1. Si: silicon with 2 B added and 1 Si removed, structure d70c23: PBEsol energy from the start 0.23 eV
2. rhombohedral SrSnF6 in R-3, no. 148: DFT (r2SCAN) volume 13 Å³/atom